First-principles data

Ti2NbCo6Pt3 in Pm, no. 6, iron atom occupying a platinum lattice site (Fe_{Pt}) (next to 8 Co, 2 Nb and 2 Ti), 1 in 6 by HSE12s -> electronic DOS in a window of about ±0.4 eV centered on the Fermi energy 0.436 states/eV per atom, near-E_F spin polarization 13.47 %, net magnetic moment of the simulation cell (spin only) 18.32 Bohr magnetons, largest local magnetic moment (spin contribution) 3.127 Bohr magnetons
Ca3AuAl3Ge2 in P31m, no. 157, lead atom occupying an aluminum lattice site (Pb_{Al}), 1 in 9 by GGA-PBEsol -> electronic DOS in a window of about ±0.4 eV centered on the Fermi energy 0.251 states/eV per atom
Co2Al5 in P63/mmc, no. 194, copper atom occupying an aluminum lattice site (Cu_{Al}) (next to 6 Al and 6 Co), 1 in 20 by AM05 -> electronic DOS in a window of about ±0.4 eV centered on the Fermi energy 0.393 states/eV per atom
CaIn5O8 in F-43m, no. 216 by HSE -> electronic DOS in a window of about ±0.4 eV centered on the Fermi energy 0.094 states/eV per atom
Ti4ZnAl11 in P4mm, no. 99, vanadium atom occupying a titanium lattice site (site 1 of 4), 12.5% V by TASK -> electronic DOS in a window of about ±0.4 eV centered on the Fermi energy 0.313 states/eV per atom
Zr8C4N3O in R-3m, no. 166 by LAK -> electronic DOS in a window of about ±0.4 eV centered on the Fermi energy 0.252 states/eV per atom
V3Te2 in I4/mmm, neutral V vacancy (9-fold site), 25-atom cell by r2SCAN+D3(BJ) -> electronic DOS in a window of about ±0.4 eV centered on the Fermi energy 0.728 states/eV per atom
MoP in P-6m2, Zn substituting for Mo, 1 in 27 by HSE -> electronic DOS in a window of about ±0.4 eV centered on the Fermi energy 0.305 states/eV per atom
La2Cu2P3 in P-1, no. 2 by r2SCAN+SOC -> electronic DOS in a window of about ±0.4 eV centered on the Fermi energy 0.118 states/eV per atom
Ca2PdAl3 in P63/mmc, Na substituting for Ca, 1 in 12 by OFR2 -> electronic DOS in a window of about ±0.4 eV centered on the Fermi energy 0.412 states/eV per atom
TiMnAl2 in P4/mmm, no. 123, neutral aluminum on the manganese site (Al_{Mn}), 32-atom cell by GGA-PBEsol -> electronic DOS in a window of about ±0.4 eV centered on the Fermi energy 0.745 states/eV per atom, near-E_F spin polarization -22.48 %, net magnetic moment of the simulation cell (spin only) 16.17 Bohr magnetons, largest local magnetic moment (spin contribution) 2.336 Bohr magnetons
rock-salt tantalum(IV) carbide, aluminum atom occupying a tantalum lattice site (Al_{Ta}), 1 in 16 by vdW-DF-cx -> electronic DOS in a window of about ±0.4 eV centered on the Fermi energy 0.325 states/eV per atom
SrMg2Pd in Cmcm, no. 63 by r²SCAN -> electronic DOS in a window of about ±0.4 eV centered on the Fermi energy 0.527 states/eV per atom
La2Pd3NiGa2 in P3m1, Hf substituting for La (14-fold site), 1 in 8 by r2SCAN+rVV10+SOC -> electronic DOS in a window of about ±0.4 eV centered on the Fermi energy 0.553 states/eV per atom
La2Pt3AuAl4 in P-4m2, no. 115, neutral lanthanum self-interstitial (La_{i}), 40-atom cell by HSE -> electronic DOS in a window of about ±0.4 eV centered on the Fermi energy 0.430 states/eV per atom
TiSb4 in Cmmm by r²SCAN -> electronic DOS in a window of about ±0.4 eV centered on the Fermi energy 0.692 states/eV per atom, highest Gamma-point phonon wavenumber of the calculated cell 197.3 cm^-1
L12 TiPt3 in Pm-3m, Zr substituting for Ti, 12.5% Zr by HSE -> electronic DOS in a window of about ±0.4 eV centered on the Fermi energy 0.301 states/eV per atom
AuIn2 in Fm-3m, Ag substituting for In, 12.5% Ag by HSEsol -> electronic DOS in a window of about ±0.4 eV centered on the Fermi energy 0.331 states/eV per atom
rhombohedral elemental bismuth, arsenic substitutional (As_{Bi}), 1 in 32 by SCAN+rVV10 (remark: doubtful) -> electronic DOS in a window of about ±0.4 eV centered on the Fermi energy 0.184 states/eV per atom
FeCoAl in P3m1, no. 156, neutral aluminum on the cobalt site (Al_{Co}) (14-fold site), 36-atom cell by r²SCAN -> electronic DOS in a window of about ±0.4 eV centered on the Fermi energy 0.597 states/eV per atom, near-E_F spin polarization -36.58 %, net magnetic moment of the simulation cell (spin only) 38.32 Bohr magnetons, largest local magnetic moment (spin contribution) 2.848 Bohr magnetons
A15 Mo3Ge in Pm-3n, no. 223, hafnium atom occupying a molybdenum lattice site (Hf_{Mo}), 1 in 24 by HSE -> electronic DOS in a window of about ±0.4 eV centered on the Fermi energy 0.393 states/eV per atom
ZrRuSi in Cc, neutral Ru-on-Zr antisite (11-fold site), 36-atom cell by r²SCAN (remark: doubtful: the average over energy may be far from the value at the Fermi level itself, and can even change the other way) -> electronic DOS in a window of about ±0.4 eV centered on the Fermi energy 0.410 states/eV per atom
Nb4W2Mo3 in P-3m1, Sc substituting for Nb (14-fold site), 1 in 16 by r2SCAN+D3(BJ)-ATM (remark: doubtful: the average over energy may be far from the value at the Fermi level itself, and can even change the other way) -> electronic DOS in a window of about ±0.4 eV centered on the Fermi energy 0.651 states/eV per atom
MgAgZn2Se4 in I-42m, no. 121 by TM -> electronic DOS in a window of about ±0.4 eV centered on the Fermi energy 0.516 states/eV per atom
A15 V3Pd in Pm-3n by r²SCAN (remark: doubtful: the cells may be in different spin or electronic states, so their differences needn't come from the stated change) -> electronic DOS in a window of about ±0.4 eV centered on the Fermi energy 1.271 states/eV per atom
MnPd5Bi in P4/mmm, no. 123, neutral vacancy on the palladium sublattice (V_{Pd}) (12-fold site), 28-atom cell by r²SCAN -> electronic DOS in a window of about ±0.4 eV centered on the Fermi energy 0.412 states/eV per atom, near-E_F spin polarization 6.55 %, net magnetic moment of the simulation cell (spin only) 18.82 Bohr magnetons, largest local magnetic moment (spin contribution) 4.324 Bohr magnetons
vanadyl molybdate (VMoO5) in P4/n, no. 85, indium atom occupying a vanadium lattice site (In_{V}), 1 in 4 by rVV10 -> electronic DOS in a window of about ±0.4 eV centered on the Fermi energy 0.128 states/eV per atom, near-E_F spin polarization 88.62 %, net magnetic moment of the simulation cell (spin only) 2 Bohr magnetons, largest local magnetic moment (spin contribution) 0.493 Bohr magnetons
RuPt4NiGe4 in Amm2, no. 38, neutral vacancy on the germanium sublattice (V_{Ge}) (next to 2 Ni, 4 Pt and 2 Ru), 30-atom cell by HSE -> electronic DOS in a window of about ±0.4 eV centered on the Fermi energy 0.310 states/eV per atom
Hf3Zn3N in Fd-3m, no. 227 by TM -> electronic DOS in a window of about ±0.4 eV centered on the Fermi energy 0.583 states/eV per atom
LaNi2Al5 in Immm, no. 71 by DFT-LDA -> electronic DOS in a window of about ±0.4 eV centered on the Fermi energy 0.351 states/eV per atom
NiIn4Ag in P4/mmm, no. 123 by optPBE-vdW -> electronic DOS in a window of about ±0.4 eV centered on the Fermi energy 0.466 states/eV per atom
Au3Ag in I4/mmm, no. 139, lithium atom occupying a gold lattice site (Li_{Au}) (site 1 of 2), 1 in 24 by HSE -> electronic DOS in a window of about ±0.4 eV centered on the Fermi energy 0.238 states/eV per atom